Formula  Space group  Case  Theory  Remark  Result  measured
zinc-blende aluminum phosphide  -  -  GW (G0W0 from PBEsol)  -  computed bandgap energy 2.35 eV  band gap = 2.42 eV (zincblende, 300 K, indirect)
orthorhombic Sr2HfTiO6  Amm2, orthorhombic  sheared by +3.6% between the [001] and [100] axes  PBE  -  mean nearest-neighbour (NN) spacing 2.085 angstrom; min. Sr–1NN distance 2.651 angstrom; distance from Sr to its farthest first-shell neighbor 3.170 angstrom  -
Sn2WCrS8  Pmm2  -  PET-OMat-S (machine-learned potential)  doubtful: the cells may differ in a second way, such as a distortion that only some of them made, so their differences needn't come from the stated change  formation energy per atom -0.27 eV per atom  -
HfTi3O8  C2/m  +1% biaxial strain in the (100) plane  PBE  -  computed bandgap energy 1.90 eV  -
hexagonal Ca3Fe2AlSi3  P6_3/mmc, hexagonal  -  PBE  -  length of lattice vector a 4.081 angstrom; c 25.91 angstrom  -
Li3Fe4CoO8  P-1  -  r2SCAN  -  magnetic moment per atom 0.23 μB/atom  -
Ti2NbN3  C2/m  -1% biaxial strain in the (001) plane  PBE  -  N(E) within ~0.4 eV of EF 0.432 states/eV per atom  -
CaPd2Si2  I4/mmm  on the lattice of YPd2Si2  PET-OMAD-S (machine-learned potential)  without LO-TO splitting  highest Γ-point phonon frequency 405 cm-1  -
alpha-GeTe  R3m  at 3 GPa  PBE0  doubtful: the step to a band edge, which was taken from another method's bands, may not hold here  computed lowest direct bandgap 1.028 eV  -
cubic gold (Au)  Im-3m, cubic  -  LDA  -  avg. Fermi velocity vF 14.58 10⁵ m/s; C11 195.2 GPa; C12 201.3 GPa; C44 99.04 GPa  -
FeNiB2  Amm2  +1% biaxial strain in the (001) plane  PBEsol  -  magnetic moment per atom 0.24 μB/atom  -
orthorhombic BST50 (BaSrTi2O6)  Pmm2, orthorhombic  +2.25% strain applied along the [100] axis  rigid-ion Morse (force field)  doubtful  V/N 12.5 Å³/atom  -
Cs  Im-3m  -  r2SCAN  -  N(E) within ~0.2 eV of EF 1.170 states/eV per atom; avg. Fermi velocity vF 6.157 10⁵ m/s  -
A15 Ta3Ge  -  -  PET-OMAD-S (machine-learned potential)  -  formation energy per atom -0.22 eV per atom  -
rock-salt tantalum carbide  -  -  MS2  -  B0 348 GPa  bulk modulus = 330 GPa (298 K, isothermal)
trigonal HfTa3C2N2  P3m1, trigonal  -  PBEsol  doubtful: it includes the strain energy of another functional's geometry  formation energy per atom -0.74 eV per atom  -